At the HISS level, the (010) surface of Mg2Cd3S2Se3 [Cm] (4.2 Å film) shows a calculated minimum direct band gap of 3.791 eV. According to PET-OMat-S (machine-learned potential), niobium-site titanium in InPt6Nb [P4/mmm] (substituted fraction x = 1/4) has a substitutional energy of -0.96 eV. At the HISS level, InNiZrSe3 [Cmcm] shows a N(E) within ~0.4 eV of EF of 0.309 states/eV per atom. At the HSE12 level, the (100) surface of MoSi2-type Al2Os (film 9.5 angstroms in thickness) shows a WF of 4.05 eV. At the GGA-PBEsol level, Pt substituting for Ni in Fe2NiB2 [P4/mbm] (1 in 8) shows a unit cell dimension a of 5.349 Å, a cell length c of 2.941 Å, an average of the 4 shortest interatomic distances from the doping site of 2.202 Å and a ΔV_atom/V_atom of 2.073 %. According to r2SCAN meta-GGA, BiHgBaRb [F-43m] has an average volume per atom of 39.1 A^3/atom. According to r2SCAN+SOC, titanium-site magnesium in Al8Mo2Ti [Cm] (substituted fraction x = 1/5) has a N(E) within ~0.4 eV of EF of 0.378 states/eV per atom. According to HSE06 hybrid DFT, zinc-site lithium in Hf2ZnCaN4 [Cmcm] (substituted fraction x = 1/4) (remark: doubtful: it includes the strain energy of another functional's geometry) has a substitutional energy of 0.24 eV.